[HSE06 hybrid DFT] monoclinic HfO2 (P21/c), interstitial H next to interstitial O, net spin 1 μB at charge 0 and 0 μB at charge -1 (remark: one charge is never the lowest (negative U); the host also self-traps holes; such barriers missed their lab check, and real ones can be far lower): Marcus barrier for valence-band hole capture by the -1 charge state = 0.00 eV